DFT results

Task: estimate the PET-OMAD-S (machine-learned potential) result for Li3BiTe4 [I-42m] (remark: without LO-TO splitting).
Answer: highest zone-center phonon 374 cm⁻¹

Task: estimate the DFT (PBEsol) result for LiGaS2 [P-3m1] (-3% (0001) biaxial strain) (remark: without LO-TO splitting).
Answer: highest zone-center phonon 379 cm⁻¹

Task: estimate the DFT (PBEsol) result for SrTl [Pm-3m] (+2.4% (001) biaxial strain) (remark: without LO-TO splitting).
Answer: highest zone-center phonon 88 cm⁻¹

Q: What does GFN1-xTB (tight binding) give for hcp Ru [P63/mmc] (-0.8% biaxial strain in the (10-10) plane) (remark: without LO-TO splitting)?
A: The highest zone-center phonon is 217 cm⁻¹.

Task: estimate the DFT (PBEsol) result for ordered Sc0.25Ga0.75N [Pm-3m] (+1% (110) biaxial strain) (remark: without LO-TO splitting).
Answer: highest zone-center phonon 574 cm⁻¹

Task: estimate the DFT (PBEsol) result for LaCu2 [P6/mmm] (remark: without LO-TO splitting).
Answer: highest zone-center phonon 212 cm⁻¹

Task: estimate the DFT-LDA result for ordered Na0.25Rb0.75H [Pmmm] (remark: without LO-TO splitting).
Answer: highest zone-center phonon 844 cm⁻¹

Q: What does r2SCAN meta-GGA give for WO3 [Pm-3m] (remark: without LO-TO splitting)?
A: The highest zone-center phonon is 588 cm⁻¹.